DFT (r2SCAN) gives V10Ru (C2/m) a bulk modulus of 210 GPa.

MACE-MPA-0 (machine-learned potential) predicts that MoCuO4 (Cmmm, no. 65) has a bulk modulus of 107 GPa. Measurements on MoCuO4 (α, P-1) find a bulk modulus of 67 GPa (second-order Birch-Murnaghan fit, B' fixed at 4, high-pressure powder XRD).

DFT (r2SCAN) predicts that IrAsF6 (R-3, no. 148) has a bulk modulus of 39 GPa.

DFT (PBEsol) gives In2GaAl2N5 (I-4m2, no. 119) a bulk modulus of 170 GPa.

rVV10 gives La4PdCuZn2 (P-6m2, no. 187) a bulk modulus of 33 GPa.

MACE-MPA-0 (machine-learned potential) predicts that Ti2MnFePt2Al2 (P-4m2, no. 115) has a bulk modulus of 168 GPa.

DFT (r2SCAN) predicts that ScMo5 (C2/m, no. 12) has a bulk modulus of 209 GPa.

hybrid DFT (HSE06) predicts that Ru3Ge (Pm-3m, no. 221) has a bulk modulus of 238 GPa.

hybrid DFT (HSE06) gives MgCdSe2 (I-42d, no. 122) a bulk modulus of 50 GPa.

HSEsol predicts that CaZn2O3 (Immm, no. 71) (at the lattice parameters of SrZn2O3) has a bulk modulus of 111 GPa.

MACE-MPA-0 (machine-learned potential) gives TaW4TiN6 (P-6m2, no. 187) a bulk modulus of 391 GPa.

vdW-DF-C09 gives rock-salt indium phosphide (Fm-3m, no. 225) (under 1 GPa pressure) a bulk modulus of 82 GPa. As measured, InP (6-coordinate, Fm-3m) has a bulk modulus of 130 GPa (high-pressure phase).